Simulation summary

gas-phase reaction AlH2(dmap) → AlH(CH3N(CH2)CH2CH(CH3)O) + H2, dmap: 1-dimethylamino-2-propoxide by ωB97M-V//PBE0-D3(BJ) (remark: this method missed its lab check on main-group barriers) => ΔH‡ at 298 K for one step 228.2 kJ/mol
the gas-phase reaction AlMe2(OiPr) + H2O → AlMe(OH)(OiPr) + CH4 by ωB97M-V//PBE0-D3(BJ) (remark: not checked against measurements; the reactants first form a complex; the barrier from the reactants' complex may be much higher) => enthalpy of activation at 298 K (one step, relative to separated reactants) -5.9 kJ/mol, ΔG^‡ at 298 K, 1 bar for one step, referenced to isolated reactants 40 kJ/mol, ΔG^‡ at 500 K, 1 bar for one step, referenced to isolated reactants 71 kJ/mol, ΔG^‡ at 700 K, 1 bar for one step, referenced to isolated reactants 102 kJ/mol
gas-phase reaction Al(CH3)2Cp → Al(cyclo[CCHCHCHCH])(CH3) + CH4 by r²SCAN-D4//PBE0-D3(BJ) (remark: the same calculation in ωB97M-V missed its lab check on main-group barriers) => ΔH‡ at 298 K for one step 258.4 kJ/mol
the gas-phase reaction SiCl3OC(CH3)(CHC(CH3)(O)) → CH3C(O)CHCCH2 + SiCl3OH by rev-vdW-DF2//PBE0-D3(BJ) (remark: the same calculation in ωB97M-V missed its lab check on main-group barriers) => ΔH‡ at 298 K for one step 278.6 kJ/mol
gas-phase reaction Mo(N(CH3)2)4 → Mo(CH3NCH2)(N(CH3)2)2 + HN(CH3)2 by PBE0-D3(BJ) (remark: the same calculation in ωB97M-V missed its lab check on main-group barriers; the products need a change of spin) => ΔH‡ at 298 K for one step 164.4 kJ/mol, activation entropy at 298 K and 1 bar (one step) -5 J/(mol K)
the gas-phase reaction TaI5 + HF → TaFI4 + HI by CCSD(T)//PBE0-D3(BJ) (remark: not checked against measurements; the barrier from the reactants' complex may be much higher) => enthalpy of activation at 298 K (one step, relative to separated reactants) 13.7 kJ/mol
gas-phase reaction SiCl(CH3)3 + cyclo[CH2SiH2CH2SiH2] → Si(CH3)3(CH2SiH2CH2SiH2Cl), second reactant: a molecular model of a carbosilane ring of two Si; surface modeled: a low-k organosilicate by PW6B95-D3(BJ)//ωB97X-D3(BJ) (remark: not checked against measurements; another of the model's groups binds in the highest saddle, which may lie too low) => ΔH‡(298 K) relative to separated reactants on the singlet surface 182.5 kJ/mol
the gas-phase reaction Sn(OEt)4 + HF → SnF(OEt)3 + EtOH by r²SCAN-D4//PBE0-D3(BJ) (remark: not checked against measurements; the saddle lies below the separated products; the reactants first form a complex; the barrier from the reactants' complex may be much higher) => enthalpy of activation at 298 K (one step, relative to separated reactants) -48.4 kJ/mol
gas-phase reaction Al(CH3CH(CH2)CH3)2Cl → Al(CH3CH(CH2)CH3)(CH3)Cl + CH3CHCH2 by CCSD(T)//PBE0-D3(BJ) (remark: the same calculation in ωB97M-V missed its lab check on main-group barriers) => ΔH‡ at 298 K for one step 153.2 kJ/mol
gas-phase reaction IrCl(CO)2 + NH3 → Ir(NH2)(CO)2 + HCl by r²SCAN-D4//PBE0-D3(BJ) (remark: not checked against measurements; the saddle lies below the separated products; a lower saddle may have been missed; the barrier from the reactants' complex may be much higher) => enthalpy of activation at 298 K (one step, relative to separated reactants) 41.6 kJ/mol
gas-phase reaction Al(CH3CH(CH3)O)(N(CH3)2)2 → AlH(CH3CH(CH3)O)(N(CH3)2) + CH3NCH2 by ωB97M(2)//PBE0-D3(BJ) (remark: the same calculation in ωB97M-V missed its lab check on main-group barriers) => ΔH‡ at 298 K for one step 181.7 kJ/mol
the gas-phase ligand exchange MoO2F2 + SiH2Cl2 → MoH(O)2F + SiHCl2F by ωB97M-V//ωB97X-D3(BJ) (remark: not checked against measurements) => ΔH‡(298 K) relative to separated reactants on the singlet surface 64.8 kJ/mol
gas-phase reaction AlH2(dmap) → AlH(CH3N(CH3)CH2CH(CH2)O) + H2, dmap: 1-dimethylamino-2-propoxide by ωB97M(2)//PBE0-D3(BJ) (remark: the same calculation in ωB97M-V missed its lab check on main-group barriers) => ΔH‡ at 298 K for one step 261.7 kJ/mol
gas-phase reaction SiCl3OCH(CH2N(CH3)2)(CH3) → CH3CHCHN(CH3)CH3 + SiCl3OH by PBE0-D3(BJ) (remark: the same calculation in ωB97M-V missed its lab check on main-group barriers) => ΔH‡ at 298 K for one step 223.7 kJ/mol, activation entropy at 298 K and 1 bar (one step) 26 J/(mol K)
gas-phase reaction P(NEtMe)3 → P(NHMe)(NEtMe)2 + C2H4 by r²SCAN-D4//PBE0-D3(BJ) (remark: not checked against measurements) => enthalpy of activation, ΔH‡, at T = 298 K for one step 261.7 kJ/mol
the gas-phase reaction Al(CH3)3 + SiH(OSiH3)3 → Al(Si(OSiH3)3)(CH3)2 + CH4, second reactant: a molecular model of a hydride; surface modeled: silica by PW6B95-D3(BJ)//ωB97X-D3(BJ) (remark: not checked against measurements) => ΔH‡(298 K) relative to separated reactants on the singlet surface 133.7 kJ/mol
gas-phase reaction Zn(C2H5)Br → ZnHBr + C2H4 by RPBE//PBE0-D3(BJ) (remark: the same calculation in ωB97M-V missed its lab check on main-group barriers) => ΔH‡ at 298 K for one step 210.1 kJ/mol
gas-phase reaction Se(OtBu)2 + NH3 → Se(NH2)(OtBu) + tBuOH by CCSD(T)//ωB97M-V (remark: not checked against measurements; the barrier from the reactants' complex may be much higher) => enthalpy of activation at 298 K (one step, relative to separated reactants) 153.3 kJ/mol
gas-phase reaction Ti(NHEt)(NMe2)3 → TiH(NMe2)3 + HN=CHMe by CCSD(T)//PBE0-D3(BJ) (remark: not checked against measurements; the saddle lies below the separated products) => enthalpy of activation, ΔH‡, at T = 298 K for one step 173.6 kJ/mol
gas-phase protolysis WH2Cp2 + HCl → WH2CpCl + CpH by r²SCAN-D4//ωB97X-D3(BJ) (remark: the same calculation in ωB97M-V missed its lab check on activation energies; the saddle lies below the separated products; a far lower saddle may exist) => ΔH‡(298 K) relative to separated reactants on the singlet surface 92.4 kJ/mol
gas-phase reaction SiH2(NHtBu)2 + NH3 → SiH(NH2)(NHtBu)2 + H2 by ωB97M(2)//PBE0-D3(BJ) (remark: not checked against measurements; the barrier from the reactants' complex may be much higher) => enthalpy of activation at 298 K (one step, relative to separated reactants) 139.1 kJ/mol
the gas-phase reaction Al(OEt)3 + H2O → Al(OH)(OEt)2 + EtOH by ωB97M(2)//PBE0-D3(BJ) (remark: not checked against measurements; the saddle lies below the separated products; the reactants first form a complex; the barrier from the reactants' complex may be much higher) => enthalpy of activation at 298 K (one step, relative to separated reactants) -60.6 kJ/mol
gas-phase reaction Y(NEt2)3 → YH(NEt2)2 + EtN=CHMe by PBE0-D3(BJ) (remark: not checked against measurements; the saddle lies below the separated products) => enthalpy of activation, ΔH‡, at T = 298 K for one step 98.1 kJ/mol, entropy of activation at 298 K and 1 bar (one step) 6 J/(mol K)
the gas-phase reaction Hf(OMe)4 + H2S → Hf(OMe)3(SH) + MeOH by ωB97M-V//PBE0-D3(BJ) (remark: not checked against measurements; the saddle lies below the separated products; the barrier from the reactants' complex may be much higher) => enthalpy of activation at 298 K (one step, relative to separated reactants) 14.0 kJ/mol, ΔG^‡ at 298 K, 1 bar for one step, referenced to isolated reactants 57 kJ/mol, ΔG^‡ at 500 K, 1 bar for one step, referenced to isolated reactants 85 kJ/mol, ΔG^‡ at 700 K, 1 bar for one step, referenced to isolated reactants 112 kJ/mol
the gas-phase oxidative addition Ru(C2H5)Cp(CO) + SiH2Cl2 → Ru(SiH2Cl)(C2H5)CpCl(CO) by PW6B95-D3(BJ)//ωB97X-D3(BJ) (remark: the same calculation in ωB97M-V missed its lab check on activation energies; part of the path wasn't followed, so the barrier may be higher) => ΔH‡(298 K) relative to separated reactants on the singlet surface 10.5 kJ/mol
gas-phase reaction Al(C2H5)2(CH3) → AlH(C2H5)(CH3) + C2H4 by CCSD(T)//PBE0-D3(BJ) (remark: the same calculation in ωB97M-V missed its lab check on main-group barriers) => ΔH‡ at 298 K for one step 128.9 kJ/mol
bimolecular gas-phase abstraction step H + CrO$_{2}$Cl$_{2}$ → CrO$_{2}$Cl + HCl by PBE0-D3(BJ)//ωB97X-D3(BJ) (remark: the same calculation in ωB97M-V missed its lab check on activation energies) => activation enthalpy at 298 K relative to the separated reactants on the doublet surface 6.0 kJ/mol
homogeneous gas reaction in which TiI4 and SiH2Cl2 swap ligands to yield TiClI3 and SiH2ClI by ωB97M-V//ωB97X-D3(BJ) (remark: not checked against measurements) => ΔH‡(298 K) relative to separated reactants on the singlet surface 103.1 kJ/mol
gas-phase reaction Al(NEtMe)3 + H2O → Al(NEtMe)2(OH) + HNEtMe by r²SCAN-D4//PBE0-D3(BJ) (remark: not checked against measurements; the saddle lies below the separated products; the reactants first form a complex; the barrier from the reactants' complex may be much higher) => enthalpy of activation at 298 K (one step, relative to separated reactants) -66.1 kJ/mol
gas-phase reaction Al(CH3)Cl2 → AlCl + CH3Cl by rev-vdW-DF2//PBE0-D3(BJ) (remark: the same calculation in ωB97M-V missed its lab check on main-group barriers) => ΔH‡ at 298 K for one step 376.0 kJ/mol
gas-phase oxidative addition WCp2 + SiH2Cl2 → WH(SiHCl2)Cp2 by PBE0-D3(BJ)//ωB97X-D3(BJ) (remark: the same calculation in ωB97M-V missed its lab check on activation energies; spin-contaminated; strong spin-orbit coupling is left out) => ΔH‡(298 K) relative to separated reactants on the singlet surface 8.0 kJ/mol
formation of MoO(CH$_{3}$O)(OH)Cl$_{2}$ from MoO$_{2}$Cl$_{2}$ and CH$_{3}$OH via gas-phase addition by r²SCAN-D4//ωB97X-D3(BJ) (remark: not checked against measurements) => ΔH‡(298 K) relative to separated reactants on the singlet surface 43.4 kJ/mol